## rutile SnO2 [P42/mnm], interstitial As
HSE06 results
remark: the guest may have taken a host atom's site
d_min(As–O), q = +3: 1.74 Å